Computed values

(1 1 0) Bi₂Ge₂O₇ surface (space group C2/m), top layer O, then O and Bi, from the bulk band edges | r2SCAN | electron affinity: 4.02 eV
(1 0 1) Cu₂InGaTe₄ surface (space group I4̄2m), top layer half a layer of In, then Te, from the bulk band edges | HSE06 | electron affinity: 4.39 eV
(1 0 0) MgGe₂O₅ surface (space group P1̄), top layer O, then Mg, from the bulk band edges | HSE06 | electron affinity: 4.17 eV
(0 0 1) TiOCl surface (space group Pmmn), top layer Cl, then Ti, from the bulk band edges | HSE06 | electron affinity: 4.29 eV
(0001) Ba₂La₂NiTe₂O₁₂ surface (space group R3̄), top layer Ba, then 3 O, from the bulk band edges | r2SCAN+U | electron affinity: 1.16 eV
(0 0 1) Al₂BiAs surface (space group I4̄2d), top layer half a layer of Al, then BiAs, from the bulk band edges | HSE06 | electron affinity: 3.94 eV
(011̄8) CuPt-type InGaP₂ surface, top layer P, then InGaP, from the bulk band edges | HSE06 | electron affinity: 4.11 eV
(0 1 0) CaTaO₂N surface (space group Pmc2₁), top layer 2 O, then O, from the bulk band edges | HSE06 | electron affinity: 2.94 eV
(1 1 0) Ba₂TeSe₅ surface (space group Cm), top layer BaSe₂, then Te, from the bulk band edges | r2SCAN+rVV10 | electron affinity: 3.84 eV
(1 0 0) La₂(HPO₃)₃·H₂O surface (space group C2/c), top layer HO, then H, from the bulk band edges | r2SCAN | electron affinity: 2.34 eV
(1 0 0) SnB₂S₄ surface (space group P2₁/c), top layer S, then Sn, from the bulk band edges | r2SCAN | electron affinity: 3.81 eV
(1 0 0) PSe surface (space group P2₁/c), top layer Se, then 2 P, from the bulk band edges | HSE06 | electron affinity: 3.32 eV
(1 0 1) chalcopyrite CuFeS₂ surface, top layer Cu, then S and Cu, from the bulk band edges | r2SCAN | electron affinity: 5.30 eV
smirnite (Bi₂O₂(TeO₃)), (1 0 0) surface plane, top layer 2 O, then Bi, from the bulk band edges | HSE06 | electron affinity: 2.86 eV
(101̄2) SrAg₂Te₂ surface (space group P3̄m1), top layer Te, then Ag, from the bulk band edges | HSE06 | electron affinity: 3.22 eV
(2 0 1̄) Sn₂GeF₈ surface (space group C2/m), top layer F, then F and 2 F, from the bulk band edges | HSE06 | electron affinity: 3.00 eV